According to HSE06, with r2SCAN's spin-orbit correction, BaCd2Zn2Se4S (space group P-4m2) (wavelength: 355, thickness: 2000, diameter: 80, bias: 5, gap: HSE06, bands: semilocal) has a calculated photodiode band gap of 2.23 eV.
According to r2SCAN, Ir3B2 (space group R-3c) has a formation energy of -0.07 eV per atom.
At the r2SCAN+rVV10 level, the (001) surface of POBr (space group P212121) shows a surface energy of 0.13 J/m2.
According to r2SCAN, Ta12C7N (space group R3) has a total magnetic moment per atom of 0.00 μB/atom.
At the an index that was given by hand level, AgSn2As3 (space group Cc) (gap: HSE06) (remark: with an index that was given by hand) shows a two-pitch best-focus delta of the mask of 11.9 nm, an absorber thickness for OD = 3 at λ = 193 nm of 38 nm, a dense L/S contrast of the mask of 91.1 %, a Re(ñ) of the film at 193 nm of 1.24 and a film extinction coefficient at 193 nm of 2.90.
According to r2SCAN, CuBe2Al4 (space group Cmcm) has a crystal density of 3.43 g/cm3, an energy above the convex hull of competing phases of 161 meV/atom, a cohesive energy Ec of 3.62 eV per atom and a N(EF) of 0.27 per eV per atom.
At the r2SCAN level, Ru4Os5Ga3Al3Si9 (space group P-1) shows a bulk modulus B of 210 GPa.
According to PBEsol, Bi2O3 (bismuth(III) oxide) (space group Pbca) has an orientation-averaged dn/dp of 92.09 10⁻³ per GPa, a largest stress-optical coefficient of 27.64 per TPa, a maximum acousto-optical figure of merit n⁶p²/(ρv³) for longitudinal sound waves of 455.62 10⁻¹⁵ s³/kg and a Brillouin figure (n⁷p²/ρv)_max of 1846.7 10⁻⁹ m² s/kg.